ZrV2C2 (R-3m) by BEEF-vdW -> mean density of states in a window of roughly ±0.2 eV centred on E_F 0.456 states/eV per atom